Crystal  Theory  Remark  Shortest distance to an Cu atom at the transition state of the lowest-barrier hop [Å]  Saddle-point height over the outermost atom of the clean surface, lowest-energy hopping path [Å]  Bader charge at the saddle point for the most favorable hop [e]  Magnitude of the adatom's Hirshfeld spin moment at the transition state of the lowest-barrier hop [μB]
lone Cu adatom on an Ni-doped Cu(100) surface (1/4 of top-layer sites substituted)  r2SCAN+rVV10  the added element's arrangement is assumed  2.27  1.80  0.03  0.00